First-principles data

Calculations on cadmium selenide (P6<sub>3</sub>mc) (wurtzite-type, stretched along [10-10] with transverse and shear stresses relaxed to zero) with RPBE (remark: the same calculation in r2SCAN missed its lab check) yield an ideal tensile strength σ<sub>ideal</sub> at the first Cauchy stress maximum of 4.78 GPa.
With GGA-PBEsol, we obtain for the (101)[010] symmetric tilt grain boundary in C11b MoSi2 (T = 0 K, tension ⊥ GB, fixed transverse cell, 30-site bicrystal, min. width 3.2 Å, GB–GB distance 15 Å, E<sub>cut</sub> = 450 eV) (remark: not checked against measurements; usually a few % past an instability) an ideal tensile strength (ITS, max. normal stress) of 39.0 GPa.